Q: What does ωB97X-D3(BJ) give for the TS for gas-phase protolytic ligand exchange between SnCl4 and (CH3)3CNH2 forming Sn((CH3)3CNH)Cl3 with release of HCl (singlet path)?
A: The unsigned imaginary frequency νi is 448 cm^-1 and the net Hirshfeld charge on the first reactant moiety is -0.19 e.

Q: What does ωB97X-D3(BJ) give for the transition state for gas-phase ligand exchange between GeH4 and Al(C2H5)3 to give GeH3CH2CH3 and AlH(C2H5)2 (singlet path)?
A: The unsigned imaginary frequency νi is 348 cm^-1, the Ge–Al distance for the extra bond between the two reactants is 2.69 Å, the Ge-Al Mayer bond order (extra bond between the reactants) is 0.32 and the net Hirshfeld charge on the first reactant moiety is 0.00 e.

Q: What does ωB97X-D3(BJ) give for the transition state of the gas-phase reaction MoCp2 + Si(OH)(NH2)3 → MoH(OSi(NH2)3)Cp2 (triplet path; second reactant: a molecular model of a silanol on nitride; surface modeled: silicon nitride)?
A: The unsigned imaginary frequency νi is 744 cm^-1, the Mo–N distance for the extra bond between the two reactants is 2.97 Å, the Mo-N Mayer bond order (extra bond between the reactants) is 0.12, the net Hirshfeld charge on the first reactant moiety is 0.44 e and the α minus β electron population on the first reactant's atoms is 1.80.

Q: What does ωB97X-D3(BJ) give for the gas-phase transition state leading from Ni(PF3)3 and CH3CH2I to the oxidative-addition product Ni(C2H5)I(PF3)3 (singlet path)?
A: The unsigned imaginary frequency νi is 379 cm^-1 and the net Hirshfeld charge on the first reactant moiety is -0.11 e.

Task: estimate the ωB97X-D3(BJ) result for the TS of the protolysis Si(CH3)3(OH)(g) + H2O(g) → Si(CH3)2(OH)2(g) + CH4(g) (singlet path).
Answer: unsigned imaginary frequency νi 1315 cm^-1, Si–H distance for the extra bond between the two reactants 1.85 Å, Si-H Mayer bond order (extra bond between the reactants) 0.14 and net Hirshfeld charge on the first reactant moiety -0.02 e